First-principles data

| compound | space group | case | functional | remark | result |
|---|---|---|---|---|---|
| Lu₂Ge₂O₅ | P3̄m1 | - | SG4 | doubtful | mean electronic relative permittivity 7.324; long-wavelength refractive index (mean over directions) 2.706 |
| KGaBr₆ | P1 | uniaxial strain ε = -3% along [001] | DFT (PBEsol) | doubtful | electron effective mass 2.22 m_e |